Calculated properties

Dy7V4InGe12 [P4/m, tetragonal]; DFT (PBE); V/N 20.5 A^3/atom